[BEEF-vdW] In1 Pd2 Sb1 Zr2 in I-42d, no. 122: theoretical widest DOS gap near the Fermi level EF = 0.454 eV, theoretical HOMO-LUMO energy gap ΔEHL = 0.454 eV
[AM05] Al1 Ga5 P5 Sb1 in Pmm2, no. 25, neutral vacancy on the gallium sublattice (V(Ga)) (site 2 of 5), supercell size: 24 atoms (remark: doubtful): theoretical widest DOS gap near the Fermi level EF = 0.756 eV
[DFT (PBEsol)] dicopper tin trisulfide (Cu2SnS3), slab cut parallel to the (010) plane, around 11 Å in thickness, indices relative to the ordered structure's axes: WF = 4.76 eV
[DFT (LDA)] Ca5Zn2Al in Fmmm, neutral Al-on-Zn antisite, 32-atom cell: D(E) averaged from about 0.4 eV below to about 0.4 eV above EF = 0.908 states/eV per atom
[DFT (PBEsol)] thortveitite-type lutetium pyrosilicate, rhenium at the silicon position (Re(Si)), 1/6 substitution (remark: doubtful: two programs disagree under PBEsol): substitution energy = 7.41 eV
[r2SCAN+D3(BJ)] MgZn3Si2O8 in Imm2, Au substituting for Mg, 1 in 4: substitution energy = 7.94 eV
[DFT (PBEsol)] Al1 Sc6 Sn1 in P4/mmm, no. 123, lead at the tin position (Pb(Sn)), 1/4 substitution: substitution energy = 0.64 eV
[hybrid DFT (HSE06)] Ag1 Cu2, slab cut parallel to the (11-20) plane, around 8 Å thick, {211} surface in the parent cubic setting: D(E) averaged from about 0.2 eV below to about 0.2 eV above EF = 0.207 states/eV per atom
[DFT (PBEsol)] Cs2 F5 Mo1 O1(100) surface in I4mm, no. 107, 6.4-Å-thick slab: theoretical electronic band gap = 1.09 eV
[DFT (r2SCAN)] Co3 Cu1 Pt2 Ti2 in Pm, no. 6: V/N = 13.2 A^3/atom
[DFT (r2SCAN)] P1 S2 Se3 Y6 in C2/m, no. 12, neutral selenium on the sulfur site (Se(S)), 36-site supercell, all Δμ = 0 relative to the elemental phases: formation energy = 0.60 eV
[PET-OMat-S+D3(BJ) (machine-learned potential)] Ga1 In7 S4 Se4 in P1, no. 1, neutral vacancy on the indium sublattice (V(In)) (site 2 of 7), 32-site supercell, all Δμ = 0 relative to the elemental phases: formation energy = 2.20 eV
[DFT (LDA)] Föppl-structure lithium peroxide, bismuth at the lithium position (Bi(Li)) (site 2 of 2), 1/16 substitution (remark: doubtful: the moment doesn't fit the electron count, so bands are partly filled on this k-mesh): total spin moment ms of the cell = 0.875 μ_B, largest local magnetic moment (spin contribution) = 0.337 μ_B
[DFT (r2SCAN)] Mg1 N2 Zr1(101) surface in I41/amd, no. 141, 16.0-Å-thick slab: ionization energy = 4.32 eV
[DFT (r2SCAN)] Al2 As1 Ga4 Sb5 in P3m1, no. 156: cell length a = 4.303 Å, unit cell dimension c = 21.00 Å
[DFT (PBEsol)] As4 Ca1 Hg4 Mg3 in P1, no. 1: theoretical electronic band gap = 0.00 eV